Calculated properties

compound & symmetry & case & functional & remark & result \\
\hline
HfZrO4 & Pc & Mn on Hf's site, polar orthorhombic phase, Hf and Zr in alternate (001) planes, charge 0, spin 3/2, about C1 symmetry, nucleus: O with 1 Mn at 1.90 Å, 1 Hf at 2.07 Å and 1 Zr at 2.21 Å, 1.9 Å from the atom with the most spin & PBEsol on HSE06 geometries & - & Fermi contact hyperfine coupling a_iso of ¹⁷O 0.15 MHz; ¹⁷O anisotropic hfi parameter (A∥ − a)/2 3.26 MHz; CQ(¹⁷O) -4.29 MHz; atomic spin population (Voronoi partitioning) 0.022 electrons \\
low quartz (silicon(IV) oxide) & - & Zr–Cu defect pair (Zr(Si)–Cu(i)), charge 0, spin 1/2, about C1 symmetry, nucleus: O with 1 Si at 1.59 Å and 1 Zr at 1.99 Å, 2.69 Å from the atom with the most spin & DD-PBE0 on HSE06 geometries & this charge is never the stable one & Fermi contact hyperfine coupling a_iso of ¹⁷O -29.8 MHz; ¹⁷O anisotropic hfi parameter (A∥ − a)/2 -12.5 MHz; CQ(¹⁷O) -2.90 MHz; atomic spin population (Voronoi partitioning) 0.092 electrons \\
HfSiO4 & I41/amd & Si on Hf's site next to interstitial H, charge 0, spin 1/2, about C1 symmetry, nucleus: O with 2 Si at 1.66 to 1.70 Å and 1 Hf at 2.35 Å, 1.7 Å from the atom with the most spin & HSE06 & this charge is never the stable one & Fermi contact hyperfine coupling a_iso of ¹⁷O -65.9 MHz; ¹⁷O anisotropic hfi parameter (A∥ − a)/2 -7.78 MHz; CQ(¹⁷O) -4.97 MHz; EFG asymmetry parameter η 0.61; atomic spin population (Voronoi partitioning) 0.048 electrons; l = 0 projected spin population in the atom's PAW sphere 0.007 electrons \\
zircon-type ZrSiO4 & - & Al–Al defect pair (Al(Si)–Al(Si)), charge -1, spin 1/2, about Cs symmetry, nucleus: O with 1 Al at 1.73 Å and 2 Zr at 2.05 to 2.20 Å, 2.78 Å from the atom with the most spin, mean of 2 alike & PBEsol on HSE06 geometries & this charge is never the stable one & Fermi contact hyperfine coupling a_iso of ¹⁷O -3.47 MHz; ¹⁷O anisotropic hfi parameter (A∥ − a)/2 -10.8 MHz; atomic spin population (Voronoi partitioning) 0.070 electrons \\